1. AuInTe4 (P-1, triclinic): HSE12s (remark: doubtful) calculated band gap 0.00 eV
2. (11-20) Sc4C2F surface (R-3m, rhombohedral), film 4.9 angstroms in thickness: PBEsol ⟨dNN⟩ 2.167 Å, height difference between the highest and lowest nuclei in the film 3.318 Å, minimum nearest-neighbour distance 2.121 Å
3. KGeO6I (P312): MACE-MPA-0 (machine-learned potential) G_Hill 25.66 GPa, modulus of elasticity (Hill average) 65.53 GPa, single-crystal elastic constant C11 168.7 GPa, single-crystal elastic constant C12 68.42 GPa, single-crystal elastic constant C13 18.06 GPa, single-crystal elastic constant C33 35.88 GPa
4. CaSe (P63/mmc, hexagonal): DD-r2SCANH calculated band gap 4.15 eV [measured: CaSe (NaCl structure, Fm-3m): band gap 3.85 eV (2 K, indirect, X-Gamma)]
5. Ti2NbZn (P4/mmm), Ta substituting for Nb, 1 in 8: mBEEF electronic density of states near the Fermi level (within about 0.4 eV) 0.984 states/eV per atom
6. YInO3 (Pnma, orthorhombic), Ga incorporated on the In sublattice (Ga(In)), 1-in-8 replacement: HSE06 lattice constant a 5.756 Å, cell length b 8.072 Å, c lattice constant 5.441 Å, mean distance between the dopant and its 6 nearest neighbours 2.034 Å, relative variation of the volume per atom -1.857 %
7. (110) MgNi2Al surface (Fm-3m, cubic), film 6.2 angstroms in thickness: r2SCAN ⟨dNN⟩ 2.463 Å, height difference between the highest and lowest nuclei in the film 4.802 Å, minimum nearest-neighbour distance 2.380 Å
8. Sc2C (P-3m1, trigonal), Ge incorporated on the C sublattice (Ge(C)), 5.56% Ge doping: PBEsol electronic density of states near the Fermi level (within about 0.4 eV) 0.843 states/eV per atom
9. La2RhBi4 (P-4m2, tetragonal), neutral Bi vacancy (V(Bi)) (site 1 of 3), cell size N_atoms = 28: r2SCAN mean outward displacement of first-shell atoms from the defect site 0.000 Å, largest displacement magnitude among host-lattice atoms 0.195 Å
10. Hf3ZrAl2 (P-3m1): PBEsol electronic density of states near the Fermi level (within about 0.4 eV) 0.870 states/eV per atom, G_Hill 62.14 GPa, modulus of elasticity (Hill average) 158.3 GPa, highest phonon frequency at q = 0 for the cell used in the calculation 303.9 cm-1, formation energy referenced to the P63/mmc phases of Zr2Al and Hf2Al 4.709 meV/atom, Poisson's ratio νH in the Hill approximation 0.274
11. K2Na2HgAs2 (R-3m), (11-20) surface, 8.0 Å film: BLYP calculated band gap 0.36 eV
12. (100) Fe2PdNi surface (I4/mmm, tetragonal), film 5.4 angstroms in thickness: HSE06 (remark: doubtful: the cells may be in different spin or electronic states, so their differences needn't come from the stated change) net spin moment 1.93 μB per atom
13. (11-20) Ca2LaN2 surface (R-3m, rhombohedral), film 7.4 angstroms in thickness: r2SCAN+SOC electronic density of states near the Fermi level (within about 0.2 eV) 0.180 states/eV per atom
14. Mg3Y3Zn2Al (P-62m), (10-10) surface, 13.1 Å film: HSE06 work function 3.13 eV
15. ordered Ga0.75Al0.25As0.5Sb0.5 (P1, triclinic), neutral H at an interstitial site (H(i)), cell size N_atoms = 32: HSE12s (remark: doubtful) net spin magnetisation per cell 0.000 Bohr magnetons, maximum site-projected spin moment 0.000 Bohr magnetons
16. rock-salt SnTe, N incorporated on the Te sublattice (N(Te)), 1-in-16 replacement: r2SCAN+SOC (remark: doubtful: it includes the strain energy of another functional's geometry) energy of substitution 2.12 eV
17. Ti4C3O (R-3m), neutral Ti vacancy (next to 6 C), 32-atom cell: r2SCAN electronic density of states near the Fermi level (within about 0.4 eV) 0.199 states/eV per atom
18. (110) Heusler ScPt2In surface, film 11.5 angstroms in thickness: r2SCAN (remark: doubtful) electronic density of states near the Fermi level (within about 0.2 eV) 0.434 states/eV per atom
19. ordered Ga0.2Al0.8N (Immm, orthorhombic): HSE06 hole effective mass (harmonic mean over directions) 0.636 mₑ
20. Cu3AsS4 (P-43m, cubic), Si incorporated on the S sublattice (Si(S)), 1-in-16 replacement: MS-PBEl (remark: doubtful: the average over energy may be far from the value at the Fermi level itself, and can even change the other way) electronic density of states near the Fermi level (within about 0.4 eV) 0.365 states/eV per atom
21. SrLa2SnO6 (P21/c, monoclinic), Nb incorporated on the Sn sublattice (Nb(Sn)), 1-in-4 replacement: PBEsol (remark: doubtful) net spin magnetisation per cell 0.481 Bohr magnetons, maximum site-projected spin moment 0.163 Bohr magnetons
22. Ni5SnGe (P4/mmm, tetragonal), Si incorporated on the Ge sublattice (Si(Ge)), 1-in-4 replacement: r2SCAN (remark: doubtful: the average over energy may be far from the value at the Fermi level itself, and can even change the other way) electronic density of states near the Fermi level (within about 0.4 eV) 0.433 states/eV per atom
23. ZrTi2Ru3 (P4/mmm), (110) surface, 4.4 Å film: r2SCAN electronic density of states near the Fermi level (within about 0.2 eV) 0.766 states/eV per atom
24. Co5GaBC (Imm2, orthorhombic): MACE-MPA-0 (machine-learned potential) average volume per atom 9.6 Å3/atom